{"formula": "orthorhombic HfZrTi₂Si₈", "sg": "Amm2", "case": "+2% equibiaxial strain in (001), other strain components zero", "xc": "DFT-PBE", "density of states within about 0.4 eV of the Fermi level [states/eV per atom]": 0.298}
{"formula": "rhombohedral ordered CoGe₀.₆₂₅Si₀.₃₇₅", "sg": "R3", "case": "[0001], [11̄00] shear strain component = +2.25%", "xc": "SCAN", "density of states within about 0.4 eV of the Fermi level [states/eV per atom]": 0.437}
{"formula": "trigonal ordered Ta₀.₅Nb₀.₅N", "sg": "P3m1", "case": "uniaxial [112̄0] strain of +2%, laterally clamped", "xc": "DFT-PBEsol", "density of states within about 0.4 eV of the Fermi level [states/eV per atom]": 0.201, "energy relative to the unstrained cell [meV/atom]": 8.167, "uniaxial stress, positive in tension [GPa]": 12.28}
{"formula": "MnPtTe2", "sg": "P-3m1", "case": "+0.75% uniaxial strain along [11-20]", "xc": "DFT-PBE", "density of states within about 0.4 eV of the Fermi level [states/eV per atom]": 0.648, "largest spin moment on one atom [μB]": 3.598, "energy relative to the unstrained cell [meV/atom]": -0.037, "uniaxial stress, positive in tension [GPa]": 0.134}